First-principles data

AgIn₅ (Cmmm) (+1.6% isotropic strain within the (100) plane) was studied in PET-OMat-S (machine-learned potential) (remark: doubtful: it relaxed to a cell whose proportions differ from the given one's by over 8%), where its volume equals 25.8 Å³/atom. Ga5Al3N5As3 (Pm) was studied in DFT-PBEsol, where its density of states within about 0.4 eV of the Fermi level equals 0.197 states/eV per atom. Cu3AsS4 (Pm) was studied in DFT-r2SCAN, where its lattice constant a equals 6.004 Å, its lattice constant b equals 4.033 Å, its lattice constant c equals 6.069 Å, its density equals 4.451 g/cm³, its mean distance to the nearest neighbour equals 2.254 Å and its β of the conventional cell equals 91.67 °. Measurements on Cu3AsS4 (enargite, Pmn21) find a density of 4.45 g/cm³. Within r2SCAN+D3(BJ), C₄H₃N₃ (Pc) (+1.5% uniaxial deformation along [001]) is found to have an energy relative to the unstrained cell of 0.370 meV/atom and a uniaxial stress, positive in tension of 0.757 GPa. Within DFT-HSE06, Cs₂TlCl₃ (Immm) is found to have a calculated band gap of 5.03 eV. Within DFT (LDA), YNi₄Ga₂Al (R3̄m) is found to have a density of states within about 0.2 eV of the Fermi level of 0.481 states/eV per atom. Ta₂TiSi₃C₆ (P3m1) (+3% isotropic strain within the (112̄0) plane) was studied in DFT-HSE06, where its energy relative to the unstrained cell equals 28.42 meV/atom and its mean in-plane stress, positive in tension equals 12.50 GPa. Within PBEsol+D3(BJ), BiPSe₃ (P2₁/m) (remark: doubtful: it includes the strain energy of another functional's geometry) is found to have a formation energy of -0.09 eV/atom. Ca₂Bi₂O₇ (C2/m) was studied in vdW-DF-cx, where its calculated band gap equals 0.98 eV. FeTa₂Ga₂ (P4/mbm) was studied in optB88-vdW, where its net magnetic moment equals 0.38 μB/atom. Within DFT-r2SCAN, Mg₆ZnAl (Amm2) is found to have a formation energy of 0.00 eV/atom. ZrTiIr6 (Fm-3m) (+1.6% uniaxial strain along [001]) was studied in revTPSS, where its density of states within about 0.2 eV of the Fermi level equals 0.727 states/eV per atom. Within SevenNet-l3i5 (machine-learned potential), Nd₂MnIr₄As₃ (P4̄m2) (remark: doubtful: it relaxed to a cell whose proportions differ from the given one's by over 8%) is found to have an elastic constant C44 of 40.19 GPa, a Poisson's ratio (Hill average) of 0.370, a longitudinal speed of sound in a polycrystal of 3.938 km/s, a transverse speed of sound in a polycrystal of 1.791 km/s and an elastic Debye temperature of 227.2 K. NdHI₂ (R3m) (at the lattice parameters of LaHI₂) was studied in rVV10+SOC (remark: doubtful), where its hole mass (harmonic mean over directions) equals 4.508 m_e. Within DFT-r2SCAN, Al₃Ag₂Cu₂ (I4mm) is found to have a density of 6.806 g/cm³, a mean distance to the nearest neighbour of 2.640 Å, a lattice constant a of 2.833 Å, a lattice constant c of 25.77 Å and a mean distance from the Al site to its first shell of neighbours of 2.744 Å. Within GW (G0W0@HSE06), GeCl₂F₂ (Fdd2) is found to have a calculated smallest direct gap of 9.078 eV.